First-principles data

Compound  Symmetry  measured  Method  Result
ordered Rb0.6Li0.4F  I4/mmm  -  r²SCAN shifted to the HSE06 gap  refractive index at long wavelengths 1.44; electronic permittivity 2.06; refractive index at 589 nm 1.44; birefringence at long wavelengths 0.002; birefringence at 589 nm 0.002; Abbe number 100
WO3  Pbcm  WO3 (P21/c): refractive index = 2.5 (single crystal, 298 K, mean of principal indices, modified Chaulnes method), electronic permittivity = 5 (300 K), size of the birefringence = 0.42 (single crystal, 298 K, maximum birefringence, modified Chaulnes method)  r²SCAN shifted to the HSE06 gap  refractive index at long wavelengths 2.24; electronic permittivity 5.03; refractive index at 589 nm 2.35; birefringence at long wavelengths 0.113; birefringence at 589 nm 0.162; onset of direct absorption at 1 per μm 3.63 eV